With DFT (r2SCAN), we obtain for an O atom (neighbours Ga at 1.84 Å (which has 4 O), Zn at 1.90 Å (3 O), Zn at 1.93 Å (4 O); 2.9 Å from the defect) at an O vacancy (charge +1; the missing O was bonded to 1 Ga and 2 Zn; nearest metals Ga at 1.6 Å, Zn at 1.9 Å, Zn at 1.9 Å, Zn at 3.4 Å and Zn at 3.5 Å) in amorphous gallium zinc oxide with an atomic Ga:Zn ratio of 1:1 (remark: not checked against measurements; a learned potential made the glass; this form is never the stable one in HSE06) a ¹⁷O a_iso of -49.4 MHz, a smallest-magnitude principal component of the oxygen-17 hyperfine interaction of -43.3 MHz, a principal ¹⁷O hyperfine coupling constant of intermediate magnitude of -43.6 MHz and a ¹⁷O hyperfine tensor eigenvalue of greatest magnitude of -61.3 MHz.
With DFT-PBEsol, we obtain for a chromium-on-gallium substitution in GaN (q = +1, spin state 2S = 2) (remark: from a small supercell, whose images affect the defect strongly) an on-site force constant of Cr along the softest direction of 21.3 eV/Å², an intermediate principal value of the onsite force-constant tensor Φii of the chromium atom of 23.1 eV/Å² and an on-site spring constant k_max of chromium in the direction of greatest stiffness of 23.1 eV/Å².
With r2SCAN+rVV10, we obtain for Au (single atom) / free-standing pristine 1L 1T-PtS2 (relaxed adsorption geometry) (remark: the spin state depends on the k-mesh) a Hirshfeld spin moment of Au of 0.23 μB and a M_tot of 1 μB.
With DFT (r2SCAN), we obtain for a free-standing (110) slab, 0.61 nm thick, of NiAl (Pm-3m) (thickness: 3 atomic layers, adsorbate: N (ordered, top side only), coverage: 8.6 atoms/nm²) (remark: this method missed its lab check on elements' work functions; the adsorbed layer is unstable against desorbing as molecules) a work function Φ averaged over both faces of 5.33 eV.
With r2SCAN + spin-orbit coupling, we obtain for V3Ga2N (P4_132) (r2SCAN-relaxed structure) (remark: a lower, magnetic state may exist) a mean Fermi velocity vF of 1.58 ×10⁵ m/s.
With r2SCAN+rVV10, we obtain for SnCl4 adsorbed on Si(100)-(2×1), with one OH and one H on each dimer, and every OH on the same side of the row (coverage 0.85 per nm², intact) (remark: not checked against measurements; at best metastable, as a reacted form is lower in r2SCAN+rVV10) an adsorption energy (negative if bound) of -0.83 eV.
Calculations on centrosymmetric orthorhombic HfO2 (space group Pbcn) with 3.12% of the cations replaced by Sn and 1.56% of the O sites left vacant without charge compensation (relaxed lattice parameters and positions (zero stress), one Hf31SnO63 SQS, no configurational averaging) with r2SCAN+rVV10 yield a CN_eff(Sn) of 4.5, an average bond length lav of Sn of 2.207 Å, a CN_eff(Hf) of 5.8, an average bond length lav of Hf of 2.078 Å, a CN_eff(O) of 2.9 and an average bond length lav of O of 2.080 Å.
Calculations on Ir thermal ALD on Ir(111) with Ir(acac)(CO)2 as the precursor and HCOOH as the co-reactant (doses: 10 Pa for 2 s then 100 Pa for 10 s, with 5 s purges, acac: acetylacetonate) with a mean-field microkinetic model on rev-vdW-DF2 (worse than guessing on published processes) (remark: this model missed its lab check; the model has no sink for the precursor's carbon, so any that stays limits growth; self-limited growth, with solid C favoured) yield a net Ir GPC at 300 °C of 2.9 atoms/nm².
Calculations on an In atom (neighbours O at 2.06, 2.16, 2.18 and 2.29 Å; nearest metal Zn at 3.00 Å; 2.11 Å from the defect) with the most spin in its sphere at an O vacancy (charge +1; the missing O was bonded to 3 In and 1 Zn; nearest metals Zn at 2.0 Å, In at 2.1 Å, In at 2.6 Å, In at 3.1 Å and Zn at 3.6 Å) in a-InGaZnO (In:Ga:Zn = 4:2:3) with HSE06 on r2SCAN geometries (remark: not checked against measurements; a learned potential made the glass; it may ionize in a larger cell; this method's Ga and In couplings were 30 to 70% too small in two measured radicals; the isotropic part lacks core polarization; this form is never the stable one in HSE06) yield a ¹¹⁵In Fermi contact hyperfine coupling of 2928 MHz, a ¹¹⁵In hyperfine coupling tensor principal component (smallest in magnitude) of 2876 MHz, a principal ¹¹⁵In hyperfine coupling constant of intermediate magnitude of 2880 MHz and a largest-magnitude principal value of the ¹¹⁵In hyperfine tensor of 3027 MHz.
With rev-vdW-DF2//r2SCAN+rVV10, we obtain for an inhibitor layer of butylsilane (bound by SiH3(nBu) → SiC4H10* + H2) on bare ruthenium(0001) (surface cell area 1.57 nm²) (remark: r2SCAN+rVV10 missed its lab check on layers' densities and losses; some protons have moved) an incremental reaction energy per molecule from 0 to 0.6 molecules per nm² of -2.51 eV, an incremental reaction energy per molecule from 0.6 to 1.3 molecules per nm² of -2.52 eV, an incremental reaction energy per molecule from 1.3 to 1.9 molecules per nm² of -2.58 eV, an incremental reaction energy per molecule from 1.9 to 2.5 molecules per nm² of -2.54 eV, an incremental reaction energy per molecule from 2.5 to 4.4 molecules per nm² of -2.14 eV and an incremental reaction energy per molecule from 4.4 to 5.1 molecules per nm² of -2.11 eV.
With DFT-PBEsol, we obtain for layered hexagonal GaN doped with 8.33 cat% Sc, held flat (on a wurtzite-phase (0001) template at +3% epitaxial strain, single quasirandom Ga44Sc4N48 supercell) (remark: not checked against measurements) a lattice constant a of 3.306 Å and a cell parameter c of 4.750 Å.
With r2SCAN + Boltzmann transport with electron-phonon scattering, we obtain for Zr2Cu (C2/m) (b < c < a) (remark: this method missed its lab check on Hall coefficients for a constant mean free path; may not be converged) a 295 K ordinary Hall coeff. (low field, avg. over directions, − for electrons, + for holes) of -0.404 ×10⁻¹⁰ m³/C and a phonon-limited μH at 295 K (from directional averages) of 0.39 cm²/(V s).
With scalar-relativistic r2SCAN, we obtain for an isolated system of one neutral boron atom and one neutral selenium atom (lowest electronic state located, positive if the negative end points away from Se) a dipole at 0.1 Å internuclear separation of 1.72 D, a dipole at 0.125 Å internuclear separation of 1.52 D, a dipole at 0.15 Å internuclear separation of 1.22 D, a dipole at 0.2 Å internuclear separation of 0.65 D, a dipole at 0.25 Å internuclear separation of 0.50 D and a dipole at 0.3 Å internuclear separation of 0.48 D.
With r2SCAN molecular dynamics, we obtain for one impact of a neutral 8 eV He atom on bare W(100) slab (incident along the normal, on a line that passes 1.16 Å from W at the top and 1.63 Å from W at the top, slab at 0 K) (remark: one trajectory, not a mean) a maximum helium penetration past the outermost surface atom (negative if short of it) of -0.50 Å, a closest approach d_min of the incident particle to any W atom of 1.35 Å and a maximum W recoil energy in the slab of 0.47 eV.
Calculations on scission of AlBr2Cl* into AlBrCl* and Br* on γ-TiAl(110) terminated by Al with rev-vdW-DF2 yield a r(Al···Br) of the scissile bond in the transition structure of 3.07 Å, a ν‡ (magnitude of the imaginary frequency, fixed slab) of 47 cm⁻¹, a Bader charge on the adsorbate in the transition state (net) of -1.45 e and an E_ZPE(TS) − E_ZPE(IS) of -0.01 eV.
With CCSD(T)//ωB97X-D3(BJ), we obtain for free-electron attachment to vapor-phase CF3OCF=CF2 with dissociation into CF2OCFCF2 and F⁻ (parent molecule: perfluoro(methyl vinyl ether)) (remark: not checked against measurements) a thermodynamic threshold energy at 0 K of 2.12 eV.
Calculations on Ge-site B at the (111) ESF in Ge (Fd-3m) (net charge 0, dopant plus its carrier, as at high doping levels) with PBEsol on rescaled r2SCAN geometries (VASP) (remark: not checked against measurements) yield a segregation energy at the site closest to the fault plane (negative = bound) of 0.002 eV.
With optB88-vdW on rev-vdW-DF2 geometries, we obtain for an ordered monolayer of the sulfonic acid C4H10O3S (R-SO3H → RSO3* + ½ H2, R = butyl) on bare Co(0001) (3.17 molecules per nm², 1 per cell) (remark: not checked against measurements) a reaction energy per molecule relative to the uncoated surface and gas-phase molecules (negative = favorable) of -1.80 eV.
With RPBE//r2SCAN+rVV10, we obtain for the etch step (*O)SiF3 + H2(g) → *OH + SiHF3(g) (H2 breaking the last Si-O back bond; once the site has reacted with 1 HF) on α-quartz SiO2(0001) with a silanol number of 9.7 OH/nm² (all geminal) (cell area 1.44 nm²) (remark: not checked against measurements) a binding energy of the reactant to the surface (negative if bound) of 0.02 eV, a ΣE(isolated products) − ΣE(isolated reactants) of 0.02 eV, a reaction energy from separated reactants to adsorbed products of 0.33 eV and a desorption energy of the gas-phase product of -0.31 eV.
Calculations on an O atom (bonded to 4 Zn; 3.79 Å from the defect) at interstitial H (charge -1; as a hydroxyl; nearest metals In at 2.3 Å, In at 2.7 Å, Zn at 2.8 Å, In at 2.8 Å and Zn at 3.0 Å) in amorphous indium zinc oxide with an atomic In:Zn ratio of 1:1 with LAK on r2SCAN geometries (remark: such values missed their lab check; a learned potential made the glass; it may ionize in a larger cell; metals trap two of the electrons, and in HSE06 such forms are almost never as stable as charge +1; includes a lasting rearrangement of the glass) yield a C_Q(¹⁷O) of 1.79 MHz.
Calculations on an In atom (bonded to 6 O; 3.91 Å from the defect) at an O vacancy (charge 0; the missing O was bonded to 2 In and 1 Zn; nearest metals In at 1.4 Å, In at 2.1 Å, Zn at 2.2 Å, In at 3.2 Å and Zn at 3.3 Å) in a-InGaZnO (In:Ga:Zn = 5:1:3) with HSE06 on r2SCAN geometries (remark: such values missed their lab check, which had only other elements; a learned potential made the glass) yield a ¹¹⁵In NQCC (C_Q) of 193 MHz.
Calculations on an excess Rh atom in a SiC:H dielectric with 42% H (in charge state -1, EF = (E_VBM + E_CBM)/2, averaged over the most favourable site per cell) with DD-PBE0 on r2SCAN geometries (remark: not checked against measurements; the glass is a bond-switching model) yield an incorporation energy relative to an isolated Rh atom of -4.04 eV.
Calculations on the aqueous conversion of [Bi(NH3)2(OH)(H2O)3]²⁺ (roughly octahedral, singlet) to [Bi(NH3)2(OH)(H2O)]²⁺ (seesaw, singlet) (balancing H2O in the liquid state) with ωB97M-V/SMD//B3LYP-D4 with no outer waters (remark: not checked against measurements) yield a change in standard Gibbs free energy at 25 °C of 1.6 kJ mol⁻¹.
With r2SCAN+rVV10, we obtain for Lu-doped antipolar orthorhombic Pbca HfO2 with 18.8% Lu on the cation sites and 4.69% charge-compensating O vacancies on the O sites (relaxed lattice parameters and positions (zero stress), one Hf26Lu6O61 SQS, no configurational averaging) (remark: not checked against measurements; the polar phase is strongly distorted; a more distorted form of the stress-free polar phase is lower) an energy referenced to the polar Pca21 structure of -29.2 meV per formula unit.
Calculations on B substituted for Si at the (211) twin boundary of C11b-type MoSi2 (solute on the roomiest Si site, 0.85 nm² of boundary per solute atom) with DFT (r2SCAN) (remark: not checked against measurements) yield a solute segregation energy, referenced to a substitutional site in bulk MoSi2 (negative values favour segregation) of -0.21 eV.
Calculations on C on Al's site in wurtzite AlN (P63mc) (neutral, 1 unpaired electron, C relaxed off the site) with DFT-PBEsol yield a closest C···N contact distance among N atoms adjacent to C or to its site before relaxation of 1.47 Å, a C–N stretching force constant for the nearest N among the neighbors of C and of its initial site of 12.5 eV/Å², a C–N distance for the 2nd to 3rd nearest N atoms among the neighbors of C and of its initial site of 1.48 Å, a C–N stretching force constant for the 2nd to 3rd nearest N atoms among the neighbors of C and of its initial site of 11.8 eV/Å², a 4th shortest C···N contact distance among N atoms adjacent to C or to its initial position of 2.72 Å and a radial force constant for the 4th shortest C–N contact (counting N atoms neighbouring C or its unrelaxed site) of -0.1 eV/Å².
Calculations on an O vacancy near the interface of HfO2/SiO2 on Si(001) (in amorphous HfO2, 1.1 Å from the first SiO2/HfO2 interface (interface 2), site coordinated by 3 Hf) with hybrid DFT (HSE06) (remark: one site in one model; a metastable level; this method missed its lab check) yield an ε(+1/0) − E_VBM, Si of 0.93 eV, an energy from the +1/0 defect level up to the conduction band minimum of silicon of 0.20 eV, a Fermi level above the amorphous SiO2 VBM at which charge states +1 and 0 have equal formation energy of 4.43 eV, an E_CBM(a-SiO2) − ε(+1/0) of 3.04 eV, a Fermi level above the amorphous HfO2 VBM at which charge states +1 and 0 have equal formation energy of 4.12 eV and an E_CBM(a-HfO2) − ε(+1/0) of 1.43 eV.
With hybrid DFT (HSE06), we obtain for a titanium-on-silicon substitution in sinoite (Si2N2O) (charge -2, spin 1, about C1 symmetry, nucleus: Si with 3 N at 1.64 to 1.75 Å and 1 O at 1.65 Å, 3.13 Å from the atom with the most spin) (remark: this charge is never the stable one; the ground state is unsure; the isotropic part lacks core polarization) an isotropic hyperfine constant a(²⁹Si) of -16.2 MHz and an axial component b of the ²⁹Si hyperfine tensor (A∥ = a + 2b) of 0.52 MHz.
With hybrid DFT (HSE06), we obtain for interstitial O in beta-Ga2O3 (C2/m) (charge -1, spin 1/2, about Ci symmetry, nucleus: O with 2 Ga at 2.00 Å and 2 O at 2.13 Å, part of the defect and with the most spin) (remark: this charge is never the stable one) an isotropic hyperfine interaction with the oxygen-17 nucleus of -44.2 MHz, a uniaxial hyperfine constant b of the oxygen-17 nucleus (A∥ = a + 2b) of -117 MHz, a CQ(¹⁷O) of -10.0 MHz, a nuclear quadrupole coupling asymmetry η of 0.68, an integrated spin magnetization in the atom's Voronoi volume of 0.698 electrons and an atomic s spin population ρs (PAW sphere) of 0.011 electrons.
Calculations on the EI fragmentation MgCl(OH) + e⁻ → [OH]⁺ + MgCl + 2e⁻ (gas phase) with B2GP-PLYP-D3(BJ)//ωB97X-D3(BJ) (remark: not checked against measurements) yield a thermodynamic threshold energy at 0 K of 17.51 eV.
With PBE0-D3(BJ)//ωB97X-D3(BJ), we obtain for the gas-phase ion-pair formation e⁻ + Cu(acac)(OH2) → Cu(acac)⁻ + H2O⁺ + e⁻ (acac: acetylacetonato) (remark: not checked against measurements) a thermodynamic threshold energy at 0 K of 12.66 eV.
With PBEsol on r2SCAN+rVV10 geometries, we obtain for Ruddlesden-Popper Sr2TiO4 with 2 La for Sr and 2 Na for Sr in 4 formula units (lowest arrangement found, stress-free, space group Cmm2, the ideal Ruddlesden-Popper cell's axes a ≤ b) (remark: not checked against measurements) an average Born effective charge of O along the a axis of -2.85 e, a mean Born charge of oxygen in the b direction of -2.86 e and a mean oxygen Born dynamical charge along c of -2.51 e.